Zr6Co16Si7 G phase: theory against experiment

Lattice constant a
- calculated, DFT-PBE: 11.38 Å
- expt.: 11.447 Å (Th6Mn23 type (G phase))